Calculated properties

Calculations on the (110) surface plane of cubic CdSe in F-43m, #216 (4.3 Å film) with SevenNet-l3i5 (machine-learned potential) yield a surface energy σ of 0.2 J/m².

Calculations on yttrium scandium indium nitride (Y7ScIn4N12) in I4/mmm, #139 with MACE-MPA-0+D3(BJ) (machine-learned potential) yield a ΔHf of -1.2 eV per atom.

Calculations on the (11-20) surface plane of lithium niobium bismuth oxide (Li2NbBiO6) in R-3, #148 (5.2 Å film) with DFT-PBEsol yield a calculated smallest valence-to-conduction band gap at the same k-point of 1.190 eV.

With DFT (LDA), we obtain for ordered InSb0.5As0.25P0.25 in P-42m, #111 a Γ-point frequency of the computational cell's topmost phonon branch of 286.7 cm^-1 and a ΔH_mix relative to In4As3P (P-43m) and In4Sb3P (P-43m) of 11.91 meV/atom.

With DFT-PBEsol, we obtain for Ge3Si2C3 in P3m1, #156 (remark: doubtful: it includes the strain energy of another functional's geometry) a ΔHf of 0.4 eV per atom.

With DFT-PBEsol, we obtain for a neutral sulfur vacancy defect in GeS in R3m, #160 (32-atom cell) an average displacement of first-nearest-neighbor atoms away from the defect site of -0.152 Å and a maximum host-atom displacement of 0.446 Å.

Calculations on CsTiCl3 in Pm-3m with DFT-PBEsol (remark: not the ground state) yield an atomic volume of 25 Å³/atom.

Calculations on the (11-20) surface of InGaP2 in P3m1 (10.0 Å film) with hybrid DFT (HSE06) yield an E_vac − E_VBM of 5.7 eV.